Task: estimate the PET-OMat-S (machine-learned potential) result for Hg1 K2 Te1 (Fm-3m).
Answer: B$_{0}$ 14 GPa

Q: What does r2SCAN+D3(BJ) give for O9 Se4 (R-3) (biaxially strained by -2% in the (0001) plane)?
A: The strain energy E$_{s}$ is 3.387 meV atom⁻¹ and the mean biaxial stress (tension positive) is -2.478 GPa.

Q: What does r²SCAN give for Ge5 S1 Se1 Te3 (Cm) (biaxially strained by -2% in the (001) plane) (remark: without LO-TO splitting)?
A: The highest Γ-point phonon frequency is 245 cm-1.

Q: What does PET-MAD-S 1.6 (machine-learned potential) give for W2Al3 (P4/m)?
A: The single-crystal elastic constant C44 is 84.62 GPa, the Poisson's ratio (Voigt–Reuss–Hill average) is 0.378, the v$_{L}$ (polycrystal) is 4.688 km s⁻¹, the aggregate shear-wave velocity V$_{S}$ is 2.073 km s⁻¹ and the Θ$_{D}$ (elastic) is 282.0 K.